Simulation summary

formula & space group & case & theory & remark & highest phonon wavenumber at q = 0 (without LO–TO splitting) [cm^-1] \\
\hline
LaRuSnSi & P21/m & - & MACE-MPA-0 (machine-learned potential) & without LO-TO splitting & 367 \\
MnFe2Cd & P4/mmm & - & DFT (PBEsol) & without LO-TO splitting & 272 \\
Zr-Nb-W compound Zr10NbW & P-1, #2 & - & DFT (PBEsol) & without LO-TO splitting & 189 \\
Co-Ni-Ir-Al compound Co2NiIrAl4 & Pmm2, #25 & - & r2SCAN meta-GGA & doubtful; without LO-TO splitting & 400 \\
hafnium platinum silicide (Hf2PtSi2) & Immm, #71 & - & DFT (PBEsol) & without LO-TO splitting & 485 \\
Mn2FePtPd2 & P4mm & - & MACE-MPA-0 (machine-learned potential) & not the ground state; without LO-TO splitting & 220 \\
cobalt zinc boride (Co3Zn2B2) & Cmmm, #65 & - & r2SCAN meta-GGA & doubtful; without LO-TO splitting & 870 \\
tantalum chromium aluminum carbide (TaCr2AlC2) & P6_3/mmc, #194 & - & DFT (PBEsol) & without LO-TO splitting & 663 \\
PbZrP2O8 & C2/m, #12 & - & SevenNet-0 (machine-learned potential) & without LO-TO splitting & 1116 \\
thortveitite-type manganese(II) pyrovanadate & - & (001) in-plane biaxial strain of -0.8% & PET-OMat-S (machine-learned potential) & without LO-TO splitting & 853 \\
CsLi3Ta4O12 & Im-3 & - & SevenNet-l3i5 (machine-learned potential) & without LO-TO splitting & 825 \\
zirconium niobium magnesium carbide (Zr3NbMg2C2) & P3m1, #156 & - & MACE-MPA-0 (machine-learned potential) & without LO-TO splitting & 474 \\
Sn3Zn3Se5Te & P3m1, #156 & - & DFT (PBEsol) & without LO-TO splitting & 214 \\
Ti-Ni compound Ti7Ni & Im-3m, #229 & - & DFT (PBEsol) & without LO-TO splitting & 226 \\
Nb-W-Rh-Cu compound Nb4W2RhCu & R-3m, #166 & - & SevenNet-0 (machine-learned potential) & without LO-TO splitting & 193 \\
BaLa3Te4 & Cmmm & - & PET-MAD-S 1.6 (machine-learned potential) & without LO-TO splitting & 142 \\
Ta-Au compound Ta5Au & C2/m, #12 & - & PET-OMAD-S (machine-learned potential) & without LO-TO splitting & 172 \\
LaRu2Ga & Cmcm & - & PET-MAD-S 1.6 (machine-learned potential) & doubtful: it relaxed to a cell whose proportions differ from the given one's by over 8%; without LO-TO splitting & 282 \\
HfNb4CN4 & R3m, #160 & - & MACE-MPA-0 (machine-learned potential) & without LO-TO splitting & 521 \\
TaRuGe & P-6m2 & - & PET-OMAD-S (machine-learned potential) & without LO-TO splitting & 270 \\
Mg-Fe-In compound Mg2Fe3In & R-3m, #166 & - & DFT-LDA & without LO-TO splitting & 305 \\
Fe-Ga-In compound Fe3GaIn2 & P4/mmm, #123 & - & MACE-MPA-0 (machine-learned potential) & without LO-TO splitting & 208 \\
KHSe & P21/m & - & BEEF-vdW & doubtful: it relaxed to a cell whose proportions differ from the given one's by over 8%; without LO-TO splitting & 2292 \\
K4Na2SbBi & P-6m2, #187 & - & DFT (PBEsol) & without LO-TO splitting & 154 \\